Cd2Ta2O7 (space group Fd-3m) | hybrid DFT (HSE06) (remark: without LO-TO splitting) | highest-frequency Γ mode without LO–TO splitting: 932 cm⁻¹
Ge4Te3Se (space group R3m) | HSEsol (remark: without LO-TO splitting) | highest-frequency Γ mode without LO–TO splitting: 177 cm⁻¹